Experiment gives unstrained TaLiO3 (R3c) a smallest direct gap of 4.9 eV (298 K). Calculations on ferroelectric TaLiO3 [R3c, no. 161] (+1.6% biaxial strain in the (10-10) plane, other dimensions held) with HSE yield a calculated smallest direct gap of 5.308 eV.
Calculations on TiSrSi2O7 [Cmcm, no. 63] with vdW-DF-cx (remark: doubtful: it includes the strain energy of another functional's geometry) yield a formation energy of -3.13 eV per atom.